crystal	space group	system	theory	remark	result	experiment
CsAs₄N₃O₆	P6/mmm	+5.4% shear strain between [1-100] and [11-20]	GAM	-	energy relative to the unstrained cell 6.136 meV/atom; shear stress 1.924 GPa	-
ScY₃O₆	R3	-1.6% uniaxial strain along [0001]	r2SCAN	-	volume 13.6 Å³/atom	-
B₄N₂PAs	Cm	-	MACE-MPA-0 (machine-learned potential)	-	bulk modulus 198 GPa	-
Mn₃V₃Ge₂	Pmm2	-	r2SCAN	-	formation energy -0.14 eV/atom	-
HgCu₂SiSeS₂Te	Cm	-	TASK	doubtful	hole mass (harmonic mean over directions) 0.885 m_e	-
Zr₂O	P3̄m1	-	r2SCAN	-	elastic constant C13 115.5 GPa; elastic constant C33 289.7 GPa; elastic constant C44 98.55 GPa; Poisson's ratio (Hill average) 0.264; longitudinal speed of sound in a polycrystal 6.635 km/s; transverse speed of sound in a polycrystal 3.756 km/s	-
Mn₆B₂Si	Immm	-0.8% biaxial strain in the (100) plane	MACE-MPA-0 (machine-learned potential)	-	volume 9.7 Å³/atom	-
FeCl2	R-3m	-	r2SCAN+rVV10	-	density of states within about 0.2 eV of the Fermi level 0.698 states/eV per atom; mean Fermi velocity 1.662 10⁵ m/s; spin polarisation near the Fermi level -100 %; largest spin moment on one atom 3.608 μB	ordered moment 4.4 μB (hexagonal, for Fe, neutron diffraction)